r²SCAN+SOC predicts that SrMg2AuGa (I4mm) has a cell volume per atom of 23.8 Å3/atom.
HSE06 gives the (0 1 0) surface plane of Hf$_2$Mo$_3$Si$_4$ (P2$_1$/c) (10.0 Å film) an electronic density of states near the Fermi level (within about 0.2 eV) of 0.338 states/eV per atom.
r2SCAN gives the (1 0 0) surface plane of MgAg$_2$TiSe$_4$ (I$\bar{4}$) (8.9 Å film) a CBM depth below vacuum of 4.84 eV.
r2SCAN gives ordered SrSe$_{0.25}$Te$_{0.75}$ (Cmmm) a cell volume per atom of 36.1 Å3/atom.
rMS-RPBEl predicts that Ti$_6$Ga$_2$N (P4/mmm) has an electronic density of states near the Fermi level (within about 0.4 eV) of 1.016 states/eV per atom.
LDA gives the (11$\bar{2}$0) surface plane of Li$_2$UN$_2$ (P$\bar{3}$m1) (6.9 Å film) a calculated band gap of 0.00 eV.
HISS gives an ultrathin sheet of ordered PdTeSe$_{0.5}$S$_{0.5}$ (P3m1) (3 layers) (remark: doubtful) a work function of 6.51 eV.
HSE06 gives Pd3Se2 (R32) an electronic density of states near the Fermi level (within about 0.2 eV) of 0.298 states/eV per atom.
PBEsol gives a scandium-on-strontium substitution ($\mathrm{Sc_{Sr}}$) in Sr$_2$RuRhO$_6$ (R$\bar{3}$) (1 in 6) an electronic density of states near the Fermi level (within about 0.4 eV) of 0.405 states/eV per atom, a spin polarization P close to the Fermi level of -34.36 %, a net spin magnetization integrated over the cell of 7.956 μ_B and a maximum local spin moment of 1.329 μ_B.
HSEsol predicts that RuPt$_5$Ag$_4$Cu$_4$ (P1) (remark: doubtful: it includes the strain energy of another functional's geometry) has an energy of mixing ΔE$_{mix}$ (reference states: Pt$_3$Ag$_2$Cu$_2$ and Ru$_3$Ag$_2$Cu$_2$, both in space group C2/m) of 9.171 meV per atom.
r2SCAN gives a neutral phosphorus vacancy ($\mathrm{V_{P}}$) in CaPt$_3$P (Pm) (30-atom cell) a mean radial displacement of the defect's first coordination shell (positive outward) of -0.102 Å and a maximum host-atom displacement Δr$_{max}$ of 0.138 Å.
r²SCAN+SOC gives CaAu$_2$GaAl (I$\bar{4}$m2) (remark: doubtful: it includes the strain energy of another functional's geometry) an E$_f$ of -0.66 eV/atom.
PBEsol gives Ag$_3$AuS$_2$ (Ibam) (remark: doubtful: it relaxed to a cell whose proportions differ from the given one's by over 8%) an E$_f$ of -0.04 eV/atom.
HSE06 gives a cobalt-on-platinum substitution ($\mathrm{Co_{Pt}}$) (site 2 of 3) in La$_3$Pt$_4$ (R$\bar{3}$) (1 in 16) an electronic density of states near the Fermi level (within about 0.4 eV) of 0.382 states/eV per atom.
HSE06 predicts that In4GaP4Sb (Imm2) has a calculated E$_g$^dir of 0.756 eV.
HSE06 gives the (1 1 0) surface plane of Zr$_2$MnRh (P4/mmm) (6.8 Å film) a calculated band gap of 0.00 eV.
DD-r²SCANH predicts that Cs2PbCl2I2 (I4/mmm) has a calculated band gap of 4.31 eV. Experimentally, Cs2PbCl2I2 (I4/mmm) has an optical gap of 3.04 eV (direct, exciton absorption subtracted, UV-vis diffuse reflectance).
PBEsol predicts that LiAgPbMnCl6 (R3) has a magnetic moment of 0.50 μ_B/atom.
r2SCAN gives an arsenic-on-germanium substitution ($\mathrm{As_{Ge}}$) in scandium monogermanide (ScGe) (Cmcm) (7.14% As) a lattice parameter a of 3.979 Å, a length of lattice vector b of 10.11 Å, a cell length c of 3.792 Å, an average of the 9 shortest interatomic distances from the doping site of 2.825 Å and a ΔV$_{atom}$/V$_{atom}$ of 0.049 %.
M06-SX gives Pb$_7$HgTe$_8$ (Pmmm) a calculated largest gap near E$_F$ of 0.591 eV and a calculated highest occupied to lowest unoccupied eigenvalue gap of 0.591 eV.
PBEsol predicts that the (0 0 1) surface plane of Sr$_2$CuP$_2$O$_8$ (C2/m) (12.6 Å film) (remark: not the ground state) has a VBM depth below vacuum of 5.36 eV.
HSE06 predicts that InAl4Te7 (Pmn21) has a calculated largest gap near E$_F$ of 1.875 eV and a calculated highest occupied to lowest unoccupied eigenvalue gap of 0.000 eV.
PET-MAD-S 1.6 (machine-learned potential) gives a neutral As vacancy (site 1 of 4) in Ga3PAs2 (Pm) (24-atom cell, from the pure elements) an E$_f$ of 3.50 eV.
optB88-vdW gives a neutral native bromine interstitial ($\mathrm{Br_{i}}$) in ZrSe$_2$Br$_2$ (P$\bar{1}$) (30-atom cell) a net spin magnetization integrated over the cell of 1 μ_B and a maximum local spin moment of 0.286 μ_B.